formula & space group & functional & hole effective mass m$_h$* in the (001) plane [m_e] & effective mass of holes in the c direction [m_e] \\
\hline
NaAlTe$_2$ & No. 140 & r2SCAN+rVV10 & 0.45 & 1.4 \\